Simulation summary

compound	symmetry	case	theory	remark	result	experiment
Rb2TaNbO6	Pmm2, no. 25	-	r²SCAN	-	volume 13.5 Å³ per atom	-
InSbSeTe2	Cm, no. 8	-	r²SCAN	-	mean electron mass 0.22 electron masses	-
Ti3VO8	C2/m	-	PBE	-	net moment 0.08 μB per atom	-
ScGa2AlO6	R3	-	PBEsol	-	volume 9.9 Å³ per atom	-
Mn2FeTe3	R-3c, no. 167	(0001) plane strained biaxially by +1.5%	PBEsol	-	volume 19.5 Å³ per atom	-
CsRbCl8	Pc, no. 7	(100) plane strained biaxially by +1.5%	PBE	-	computed smallest direct gap 2.487 eV	-
Ti2Fe4SnC	P4/mmm	at 2.5 GPa	SevenNet-l3i5 (machine-learned potential)	doubtful: it relaxed to a cell whose proportions differ from the given one's by over 8%; without LO-TO splitting	top optical phonon 302 cm⁻¹	-
Ni2Ag3Al3	P4mm, no. 99	at the lattice parameters of Ni2Cu3Al3	WC	-	density of states within about 0.2 eV of the Fermi level 0.307 states/eV per atom	-
In3AsSb2	I-4m2, no. 119	-	PBEsol	-	lattice constant a 4.519 Å; lattice constant c 19.07 Å; density 5.655 g/cm³; mean distance to the nearest neighbour 2.743 Å	-
HfSi	Cmmm	-	PBE	without LO-TO splitting	top optical phonon 309 cm⁻¹	-
MoMn	R-3m, no. 166	-	PBE	not the ground state	net moment 0.81 μB per atom	-
lead dichloride (PbCl2)	P3m1, no. 156	-	rVV10	-	bulk modulus 21 GPa	PbCl2 (Pnma): bulk modulus 34 GPa
ZrWC	P3m1, no. 156	-	PBE	-	volume 14.5 Å³ per atom	-
LiZnN	P-43m	-	r2SCAN0	doubtful: it includes the strain energy of another functional's geometry	energy relative to the F-43m order 76.52 meV/atom	-
chalcopyrite AgGaS2	I-42d	at 2 GPa	PBEsol	doubtful	static permittivity 9.9	AgGaS2 (chalcopyrite, I-42d) at ambient pressure: static permittivity 8.37
CdZn3S2Se2	R3m, no. 160	(11-20) plane strained biaxially by -1.2%	r²SCAN	without LO-TO splitting	top optical phonon 341 cm⁻¹	-